Calculated properties

Within DFT (r2SCAN), CaP2Si in I-42d, tetragonal is found to have a m_e* of 0.53 m_e.
BeCd2SeTe2 in P3m1, trigonal was studied in DFT (LDA), where its m_e* equals 0.10 m_e.
Within DFT (PBEsol), O5Sb2Sr2 in C2/m, monoclinic (remark: doubtful) is found to have a m_e* of 1.42 m_e.
Within DFT (r2SCAN), Cd2Sn2Te5Zn in R3m, rhombohedral is found to have a m_e* of 0.68 m_e.
Within optB88-vdW, InN4Sc2Y in R3m, rhombohedral is found to have a m_e* of 0.43 m_e.
Within r2SCAN+D3(BJ)-ATM, Ba2O5Y2 in C2/m, monoclinic is found to have a m_e* of 0.71 m_e.
Within DFT (LDA), CsKPRb in F-43m, cubic is found to have a m_e* of 0.13 m_e.
Li3NbSe3Te in R3m, rhombohedral was studied in WC, where its m_e* equals 1.57 m_e.
Within r2SCAN+D3(BJ)-ATM, At3CaK in P6_3/mmc, hexagonal is found to have a m_e* of 0.28 m_e.
CdCuS3Sc in Cm, monoclinic was studied in mBJ (remark: doubtful), where its m_e* equals 1.89 m_e.
AlIn4P2Sb3 in Cm, monoclinic was studied in HSE03, where its m_e* equals 0.05 m_e.
Within DFT (r2SCAN), BaO9Si4 in C2, monoclinic is found to have a m_e* of 0.70 m_e.